{"compound": "HfZrTi2V2Ru2", "space_group": "No. 115", "method": "PBEsol+DMFT", "largest lasting moment of a d shell in the paramagnet [μB]": 2.194, "largest instantaneous moment of a d shell [μB]": 2.696}
{"compound": "TiCo3", "space_group": "No. 166", "method": "PBEsol+DMFT", "largest lasting moment of a d shell in the paramagnet [μB]": 0.451, "largest instantaneous moment of a d shell [μB]": 1.620, "mass enhancement of the quasiparticles": 1.627}
{"compound": "C15 ScNi2", "system": "-1% uniaxial strain along [001]", "method": "PBEsol+DMFT", "largest lasting moment of a d shell in the paramagnet [μB]": 0.055, "largest instantaneous moment of a d shell [μB]": 1.017, "mass enhancement of the quasiparticles": 1.240}
{"compound": "WV2S2Se4", "space_group": "P3m1", "system": "+1.5% shear strain between [11-20] and [1-100]", "method": "PBEsol+DMFT", "largest lasting moment of a d shell in the paramagnet [μB]": 0.558, "largest instantaneous moment of a d shell [μB]": 1.865, "mass enhancement of the quasiparticles": 1.569}